[DFT (r2SCAN)] B33 HfPt: unscreened plasma energy of free electrons = 4.06 eV, least unscreened plasma energy over polarisations = 3.43 eV, lowest plasmon = 14.21 eV, plasmonic quality −ε1/ε2 at 633 nm = 0.04, sunlight absorbed by an opaque piece = 44 %, daylight through a 10 nm film = 29 %